DFT results

formula & space group & system & method & remark & result \\
\hline
SrPdAl₃ & I4mm & - & MACE-MPA-0 (machine-learned potential) & - & formation energy -0.5 eV per atom \\
dilithium metasilicate & Cmc2₁ & neutral Li antisite on the Si site (Li_{Si}), 36-atom cell & MS2 & - & net spin moment of the cell 3 μB; largest spin moment on one atom 0.755 μB \\
AgTeF6 & Fm-3m & (001) surface, 8.6 Å film & DFT-HSE06 & doubtful: it includes the strain energy of another functional's geometry & surface energy 0.1 J/m² \\
CaAuBi & R3̄m & - & DFT-r2SCAN & - & lattice constant a 4.829 Å; lattice constant c 25.35 Å \\